With r²SCAN, we obtain for CaPtSb [P6̄m2] a mean net atomic charge of Ca from Bader analysis of 1.47 e, a mean net atomic charge of Pt from Bader analysis of -1.23 e and a mean net atomic charge of Sb from Bader analysis of -0.24 e.
With r²SCAN, we obtain for Rh₂ZnSn₂ [P4/mbm] a Rh 4d orbital occupancy per atom of 8.6, a centroid of the occupied Rh 4d PDOS (EF = 0) of -2.83 eV, a Zn 3d orbital occupancy per atom of 10, a centroid of the occupied Zn 3d PDOS (EF = 0) of -7.61 eV, a Sn 5s orbital occupancy per atom of 1.4 and a centroid of the occupied Sn 5s PDOS (EF = 0) of -8.44 eV.
With r²SCAN, we obtain for Cu₂U₃Se₇ [P6₃] a site-projected magnetic moment of U of 2.04 μB.
Calculations on La₅Y₃P₈ [R3̄m] with r2SCAN+rVV10 yield an orbital-resolved DOS at EF for La 5d (eV⁻¹ per La atom) of 0.030, an orbital-resolved DOS at EF for La 4f (eV⁻¹ per La atom) of 0.012, an orbital-resolved DOS at EF for Y 4d (eV⁻¹ per Y atom) of 0.024 and an orbital-resolved DOS at EF for P 3p (eV⁻¹ per P atom) of 0.050.
With r²SCAN, we obtain for Ba2ThHfO6 [I4/m] an avg. Bader vol. (Ba) of 23.8 Å^3, an avg. Bader vol. (Th) of 17.3 Å^3, an avg. Bader vol. (Hf) of 9.9 Å^3 and an avg. Bader vol. (O) of 14.9 Å^3.
Calculations on Hf2RuAu6 [C2/m] with r²SCAN yield an avg. Bader vol. (Hf) of 12.6 Å^3, an avg. Bader vol. (Ru) of 16.9 Å^3 and an avg. Bader vol. (Au) of 19.2 Å^3.
Calculations on SrNiSnAs [Cmcm] with r²SCAN yield a g(EF) of 0.51 per eV per atom.
Calculations on K₂Ta₂O₃F₆ [Pnma] with r²SCAN yield a r2SCAN band gap before spin-orbit correction of 4.53 eV.
With r2SCAN+rVV10, we obtain for Cs₂CeTm₂S₆ [C2/m] a S 3p orbital occupancy per atom of 4.8 and an occupied S 3p band center relative to the valence band maximum of -1.24 eV.
With r²SCAN, we obtain for MgZr₆Zn₅ [Immm] a plasma frequency of 1.90 eV, a Fermi-surface rms average of vF of 3.55 ×10⁵ m/s, a product of resistivity and mean free path of 50.9 ×10⁻¹⁶ Ω m², a minimum plasma frequency of 1.73 eV, a largest principal value of ωp of 2.01 eV and a ρλ along the most favorable axis of 45.9 ×10⁻¹⁶ Ω m².
Calculations on LaPd₉Cu₃ [C2/m] with r²SCAN yield an E_f of -0.32 eV per atom.
Calculations on post-perovskite NaZnF3 [Cmcm] with r²SCAN yield a conduction-band effective mass of 0.53 m_0.
With r²SCAN, we obtain for La₂AuZn₅ [Cmcm] a g(EF) of 0.61 per eV per atom.
Calculations on PrNiZn [P6̄2m] with r²SCAN yield an imaginary part of the interband dielectric function at 3 eV of 13 and an imaginary part of the interband dielectric function at 5 eV of 6.2.
With HSE06, we obtain for Ba₂HOI [C2/m] a theoretical direct band gap of 4.55 eV, a bandgap calculated with spin–orbit coupling (SOC) of 4.11 eV and a theoretical minimum direct band gap with spin-orbit coupling of 4.52 eV.
With r²SCAN, we obtain for Eu₂(C₂O₄)(HPO₃)₂·4H₂O [P1̄] an electron effective mass along an axis tilted 5 degrees from [101] of 8.5 m_0 and an electron effective mass at 10° from the normal to the ac plane of 26 m_0.
Calculations on CaBiMgO4 [Imma] with r²SCAN yield a g(EF) of 0.23 per eV per atom.
With HSE06, we obtain for KClF [I4/mmm] a theoretical E_gap of 4.38 eV.
With r²SCAN, we obtain for U3Au3Sn4 [I-43d] a g(EF) of 0.59 per eV per atom.
Calculations on La₅Rh₄ [Pnma] with r²SCAN yield an elastic constant C11 of 89.0 GPa, an elastic constant C12 of 58.6 GPa, an elastic constant C13 of 59.7 GPa, an elastic constant C22 of 79.7 GPa, an elastic constant C23 of 62.4 GPa and an elastic constant C33 of 101 GPa.
With r2SCAN+rVV10, we obtain for C₁₆H₃₂CoN₂O₁₆P₄ [P1̄] a Weiss temperature θW of -0.25 K.
With r²SCAN, we obtain for Nb₆Mo₃Ru [P2₁/m] a Nb 4d orbital occupancy per atom of 4.2, a centroid of the occupied Nb 4d PDOS (EF = 0) of -2.17 eV, a Mo 4d orbital occupancy per atom of 5.2, a centroid of the occupied Mo 4d PDOS (EF = 0) of -2.09 eV, a Ru 4d orbital occupancy per atom of 7.2 and a centroid of the occupied Ru 4d PDOS (EF = 0) of -2.90 eV.
Calculations on Cs₃Rb₂KI₆ [C2/m] with r2SCAN+rVV10 yield a K quadrupolar coupling magnitude of 0.413 MHz and a highest pure quadrupole resonance frequency of potassium of 0.207 MHz.
Calculations on YRh₂Al [Fm3̄m] with r²SCAN yield a V/N of 16.5 A^3/atom.